Simulation summary

α-FeSi2
functional: r²SCAN
formation energy: -0.21 eV atom⁻¹
experiment: formation enthalpy = -77.8 kJ/mol, or -0.269 eV/atom (tetragonal)

rhombohedral Au15Pd2Sr2 (No. 166)
functional: r²SCAN
formation energy: -0.32 eV atom⁻¹

rhombohedral BAsO3 (No. 161)
functional: HSE
formation energy: -1.78 eV atom⁻¹

hexagonal Al23LuB48 (No. 189)
functional: r²SCAN
formation energy: -0.07 eV atom⁻¹